4L GaSe (AbbA BccB CaaC BccB stacking), site order: bottom to top, uppercase = anion; LDA (remark: not checked against measurements); lattice constant (fixed at the lone layer's): 3.706 Å; electrostatic potential step (vacuum above minus below): -30.1 mV; out-of-plane 2D polarization (positive upward): -0.267 pC/m
5-layer stack of InSe in AbbA CaaC AbbA BccB CaaC stacking, site order: bottom to top, uppercase = anion; rev-vdW-DF2 (remark: not checked against measurements); lattice constant (fixed at the lone layer's): 4.035 Å; electrostatic potential step (vacuum above minus below): -10.3 mV; out-of-plane 2D polarization (positive upward): -0.091 pC/m
bilayer of GaSe-type GaInS2 (S-Ga-In-S from the bottom) on HfSe2 sliding from AbC AbbA to AbC BccB stacking, stacking listed bottom to top, anions in uppercase, layers strained to a common in-plane lattice constant; rev-vdW-DF2 (remark: not checked against measurements); lattice constant: 3.734 Å; change in the electrostatic potential step (vacuum above minus below): -25.8 mV; switchable 2D polarization (half the magnitude of the change in the vertical dipole per area): 0.114 pC/m
AgSbP₂Se₆ monolayer, CuInP₂S₆ structure type, downward dipole, relaxed starting from a polar structure; LDA (remark: not checked against measurements); lattice constant: 6.476 Å; thickness between its outer atomic planes: 3.45 Å; out-of-plane 2D polarization (positive upward): 2.38 pC/m; electrostatic potential step (vacuum above minus below): 0.268 V